Calculated properties

1. a free-standing (001) film of 6 cation layers cut from polar orthorhombic (Pca21) Hf0.5Zr0.5O2, polar axis c, Hf and Zr in alternate planes, with 1 × (Cl⁻ added on the positive face and H⁺ added on the negative face) per 26 Å² cell: one-shot HSE06 on r²SCAN+rVV10 orbitals and geometries (remark: not checked against measurements) γ_surf (mean of both faces, relative to the crystal and free HCl at 0 K) 1.10 J/m2, E − E_ref (ref.: bulk monoclinic P21/c with isolated HCl at 0 K) 369.7 meV per cation, E(parent bulk) − E(monoclinic P21/c bulk) 66.7 meV per cation
2. freestanding (110)-oriented tetragonal HfO₂ (P42/nmc) thin film with a thickness of 4 cation layers, orientation given in the axes of a 3.6 × 3.6 × 5.2 Å cell, both faces clean, constrained to its original symmetry: r²SCAN+rVV10 (remark: not checked against measurements; keeps its phase only while its symmetry is held) γ_surf (mean of both faces) 2.52 J/m2, energy measured from that of the bulk P21/c monoclinic structure 1149.8 meV per cation, ΔE above the lowest-energy configuration found for the same film 338 meV per cation, magnitude of the vacuum-level step across the film 0.00 eV
3. a free-standing (001) film of 6 cation layers cut from tetragonal (P42/nmc) ZrO2, indexed on a 3.6 × 3.6 × 5.2 Å cell, with 1 × (O replaced by 2 Cl) on each face per 26 Å² cell: one-shot HSE06 on r²SCAN+rVV10 orbitals and geometries (remark: not checked against measurements; it may have no barrier to the lower form; only metastable) γ_surf (mean of both faces, relative to the crystal and free HCl and H2O at 0 K) 1.18 J/m2, relative energy (references: monoclinic P21/c bulk, free HCl and free H₂O, 0 K) 412.8 meV per cation, reaction energy ΔEr of the pristine film with HCl, releasing H₂O, per O replaced by 2 Cl (negative if favourable) -0.150 eV, Δ(E_vac − E_VBM) relative to the bare film (bulk VBM, mean of the two faces) 1.31 eV